formula & case & theory & remark & result \\
\hline
amorphous Al2O3 with 7.2×10¹⁴ OH/cm² & reaction Mo(cht)(CO)3 → Mo(cht)(CO)2* + CO (Mo(cht)(CO)3 = tricarbonyl(cycloheptatriene)molybdenum) at a full inhibitor layer of acetic acid (bound by AcOH + OH* → C2H3O2* + H2O; 5.4 per nm²), A = 1.11 nm², P = 10 Pa & transition-state theory on r2SCAN+rVV10 & not checked against measurements; a surface atom is drawn up, over an unknown barrier; from a constrained structure, not a true saddle; one patch of a glass that a learned potential made; the final products' energy is unknown; the reference layer relaxed to a lower form; the slab has a lower form; with estimated vibrations & log10 of the net rate per site in s⁻¹ at 150 °C, ignoring competing reactions -38.5; log10 of the net rate per site in s⁻¹ at 250 °C, ignoring competing reactions -31.6; log10 of the net rate per site in s⁻¹ at 350 °C, ignoring competing reactions -26.8 \\
amorphous SiO2 with a methylated surface, used as a model of SiOCH, having 2.8 Si-CH3 and 1.4 OH per square nanometer & reaction [C4H7O2]* + Ru(tmm)(CO)3 → [C4H7O2]Ru(tmm)(CO)2* + CO (Ru(tmm)(CO)3 = tricarbonyl(trimethylenemethane)ruthenium) at a full inhibitor layer of butanoic acid (bound by nPrCOOH + OH* → C4H7O2* + H2O; 0.7 per nm²), A = 1.45 nm², P = 10 Pa & transition-state theory on ωB97M-V//r2SCAN+rVV10 & not checked against measurements; an unconfirmed saddle; one patch of a glass that a learned potential made; the slab may have a lower form; with estimated vibrations & log10 of the net rate per site in s⁻¹ at 150 °C, ignoring competing reactions -16.8; log10 of the net rate per site in s⁻¹ at 250 °C, ignoring competing reactions -13.7; log10 of the net rate per site in s⁻¹ at 350 °C, ignoring competing reactions -11.6 \\
amorphous Si3N4 with 4.3 NH2 and 4.3 NH per nm² & reaction RuCpEt(CO)2 → Ru(C5H5)Et(CO)* + CO (RuCpEt(CO)2 = dicarbonyl(cyclopentadienyl)(ethyl)ruthenium), 1.16 nm² cell, gas at 10 Pa & transition-state theory on rev-vdW-DF2//r2SCAN+rVV10 & this method missed its lab check on sticking probabilities; an approximate top, which may be no true saddle; its edge-sharing tetrahedra may be unusually reactive; one patch of a glass that a learned potential made; the slab has a lower form; with estimated vibrations & log10 of the net rate per site in s⁻¹ at 150 °C, ignoring competing reactions -18.4; log10 of the net rate per site in s⁻¹ at 250 °C, ignoring competing reactions -15.0; log10 of the net rate per site in s⁻¹ at 350 °C, ignoring competing reactions -12.6; log10 of the net rate per site in s⁻¹ at 450 °C, ignoring competing reactions -10.9 \\
bare TiN(100) surface & reaction Mo(NtBu)2(NMe2)2 → Mo(NtBu)2(NMe2)* + NMe2* (Mo(NtBu)2(NMe2)2 = bis(tert-butylimido)bis(dimethylamido)molybdenum) at a full inhibitor layer of pyridine (bound by pyridine → C5H4N* + ½ H2; 4.5 per nm²), less one molecule per cell,, A = 1.78 nm², P = 10 Pa & transition-state theory on optB88-vdW//r2SCAN+rVV10 & not checked against measurements; a product has no bond to the surface, and might desorb; from a constrained structure, not a true saddle; the product can fall back, so it assumes a further step that takes 1 s; with estimated vibrations & log10 of the net rate per site in s⁻¹ at 150 °C, ignoring competing reactions -21.6; log10 of the net rate per site in s⁻¹ at 250 °C, ignoring competing reactions -21.2; log10 of the net rate per site in s⁻¹ at 350 °C, ignoring competing reactions -20.8 \\